DFT-HSE06 gives BaPdGa in P213 a calculated E_g of 0.00 eV. DFT-HSE06 gives the (10-10) facet of Cu5Al in P-62m (d_slab = 11.5 Å) a calculated E_g of 0.00 eV. DFT-HSE06 gives TiV2NbO8 in Pm a calculated E_g of 0.00 eV. HISS gives the (010) facet of V3B4 in Immm (d_slab = 7.5 Å) a calculated E_g of 0.00 eV. r2SCAN+SOC gives the (010) facet of BaCaZn in C2/m (d_slab = 8.8 Å) a calculated E_g of 0.00 eV. DFT-HSE06 gives Au3GaSn in P21/m a calculated E_g of 0.00 eV. r2SCAN+D3(BJ) gives CsKCuBrCl6 in I-4m2 a calculated E_g of 0.75 eV. DFT-PBEsol predicts that the (110) facet of CaLa4Au5 in P4/mmm (d_slab = 10.4 Å) has a calculated E_g of 0.00 eV.